First-principles data

1. orthorhombic LiRbH2Cl4 (I222): PET-MAD-S 1.6 (machine-learned potential) bulk modulus B_0 15 GPa
2. rhombohedral InZnRhSr (R3m), neutral indium on the zinc site (In_Zn), 32-atom supercell, referenced to the pure elements: r²SCAN+SOC (remark: doubtful: it includes the strain energy of another functional's geometry) defect formation energy -0.12 eV
3. monoclinic Pd7NiB4 (Cm): HSE06 theoretical E_gap 0.00 eV
4. monoclinic Ga3NAsSb (Cm), (010) surface, thickness t = 7.6 Å: PET-OMAD-S (machine-learned potential) surface formation energy 0.44 J/m²